Formula, Symmetry, Case, Method, Remark, Result
Pca2₁ HfO2 with Y on 6.25% and Nb on 6.25% of the cation sites, -, "in-plane cell vectors of the polar phase's (001) plane scaled by +2% biaxial strain, own orientation of lowest energy, one special quasi-random Hf28Y2Nb2O64 cell", LDA, not checked against measurements, energy relative to the polar Pca21 film -11.0 meV per formula unit
amorphous In-Ga-Zn oxide (In:Ga:Zn = 1:3:2), -, "O atom (bonded to 1 In, 1 Ga and 2 Zn; 3.69 Å from the defect) at an O vacancy (charge +2; the missing O was bonded to 2 In, 1 Ga and 1 Zn; nearest metals Zn at 2.2 Å, In at 2.3 Å, In at 2.3 Å, Ga at 2.9 Å and Ga at 3.2 Å)", LAK on r2SCAN geometries, such values missed their lab check; a learned potential made the glass, quadrupole coupling C_Q of ¹⁷O 3.03 MHz
single In atom adsorbed on Al(110), -, -, PBEsol, the same calculation in r2SCAN+rVV10 missed its lab check on metal adatoms, adsorption energy from the free atom (negative if bound) -3.159 eV
interstitial N at the coincidence interface of Si-terminated CoSi2(111) with Ta-terminated WC-type TaN(0001), -, "most stable interstitial site, one solute atom per 0.86 nm², matched at 7:12 surface cells, rotated by 10.9°, TaN strained by -2.2% and -2.2%", r²SCAN, "not checked against measurements; an idealized interface, with no sites tried inside the TaN", "segregation energy from its most stable form, which pushes one Co off its site into an interstice, in bulk CoSi2 (negative if bound) -2.24 eV"
the second transition state in the aqueous cleavage of the Si-O bond of Si(OSiH3)3-OSiH3 (a cluster model of SiO2) by HO2⁻ (keeping its O-O bond), -, "3 further explicit waters, etchant at 1 mol/L, associative path; at this point: Si-O breaks and H transfer", B3LYP-D4/C-PCM, -, Si-O distance (bond to the leaving group) 2.451 Å; magnitude of the imaginary frequency 137 cm-1
amorphous oxide of In and Ga in the atomic ratio 1:5, -, "O atom (bonded to 3 Ga; 2.94 Å from the defect) at an O vacancy holding one H (charge +1; as H on metal; the missing O was bonded to 4 Ga; nearest metals Ga at 1.9 Å, Ga at 2.2 Å, Ga at 2.3 Å, Ga at 2.5 Å and Ga at 3.3 Å)", HSE06 on r2SCAN geometries, such values missed their lab check; a learned potential made the glass, quadrupole coupling C_Q of ¹⁷O 4.91 MHz
Al(CH3CH(CH2)CH3)2(dmap) adsorbed on Al/Cu-terminated η2-CuAl(001) (axes b < c < a), -, dmap: 1-dimethylamino-2-propoxide, RPBE//rev-vdW-DF2, the same calculation in rev-vdW-DF2 missed its lab check, "adsorption energy (negative if bound) -0.11 eV; formation energy (against Al(s), CH4(g), H2O(g), NH3(g) and H2(g)) 10.83 eV"
"W(110), with half a layer of O in threefold hollows (2×1)", -, "band of the skeletal bend at N bonded to two C and two W (mixed with the rock of CH3 bonded to N; symmetric W-N stretch of N bonded to two C and two W; the higher in wavenumber of 2 such; one mode per cell) at the reacting site after the step SiMe3(NMe2) → SiMe3* + NMe2*, 1.1 nm² cell", rev-vdW-DF2, such values missed their lab check in r2SCAN+rVV10; the product may have lower forms, harmonic wavenumber 527 cm-1
Al(CH3)2Cp adsorbed on Al/Cu-terminated θ-CuAl2(101), -, -, detailed balance with unit sticking on r2SCAN+rVV10//rev-vdW-DF2, the same calculation in rev-vdW-DF2 missed its lab check on binding energies, log10 of the desorption rate constant in s⁻¹ (200 °C) 2.9; log10 of the desorption rate constant in s⁻¹ (300 °C) 5.4; log10 of the desorption rate constant in s⁻¹ (400 °C) 7.2
O-deficient site (V_O) with added F close to the a-ZrO2/a-Al2O3 interface, -, 5.2 angstroms inside the Al2O3 (amorphous) from interface 1, TASK, one site in one model; one charge is only metastable; the glass itself may hold the carrier; involves a charge at which the stack's own anions bond to each other; the same calculation in HSE06 missed its lab check, transition level above valence band of amorphous ZrO2 (+3/+2) -0.14 eV
amorphous oxide of In and Ga in the atomic ratio 2:1, -, nearest metal to an H on metal at interstitial H (charge -1), r2SCAN ΔSCF, not checked against measurements; a learned potential made the glass; some sites aren't minima in HSE06; some sites include a lasting rearrangement of the glass; most sites probably have a lower form, scatter (1σ) of the core-level Ga 2p binding-energy shift (over 11 sites where that is Ga) 0.22 eV
CaF2, Fm-3m, interstitial Ag, r2SCAN with HSE06 band edges, a lower state may be missing; the guest may have taken a host atom's site; a further charge may be stable, lowest stable charge -1 e